## BaNiF6 (R-3m)
r2SCAN meta-GGA results
shear modulus: 25 GPa
Young's modulus: 66 GPa

## InTl2Br3 (P-3m1)
a fit to the RPA's screening (on r2SCAN's bands) results
inverse range of the screening: 1.17 Å⁻¹